a single Ru adatom on Ta(110) with Mg in a quarter of its top layer by PBEsol (remark: not checked against measurements; the search for paths was incomplete; the adatom is metastable, as it's lower once it enters or rearranges the surface; a saddle lies slightly off the traced path; the added element's arrangement is assumed) => hopping diffusion barrier in the second easiest direction 1.883 eV, barrier for exchange with a surface atom 0.982 eV
aluminum adatom on ruthenium (101̄0) by RPBE (remark: the same calculation in r2SCAN+rVV10 missed its lab check on barriers; the program warned about an electronic state; the slab's magnetism may be an artefact) => hopping diffusion barrier in the second easiest direction 0.973 eV
a single Ru adatom on two layers of pseudomorphic Zn on Cu(100) by r2SCAN+rVV10 (remark: not checked against measurements; the search for paths was incomplete; a lower site may have been missed; the adatom is metastable, as it's lower once it enters or rearranges the surface; it may sink or react before it hops; the adatom is partly embedded, or the surface buckles under it; the added element's arrangement is assumed) => hopping diffusion barrier in the second easiest direction 0.410 eV, barrier for exchange with a surface atom 0.118 eV
a single B adatom on bare Ge(100), with buckled dimers (p(2×2)) by r2SCAN+rVV10 (remark: this method missed its lab check on barriers; the search for paths was incomplete; a lower route may have been missed; a lower site may have been missed; the adatom is metastable, as it's lower once it enters or rearranges the surface; it may sink or react before it hops) => hopping diffusion barrier in the second easiest direction 0.936 eV
a single Cl adatom on bare GaN(10-10) by rev-vdW-DF2 (remark: the same calculation in r2SCAN+rVV10 missed its lab check on barriers) => hopping diffusion barrier in the second easiest direction 1.331 eV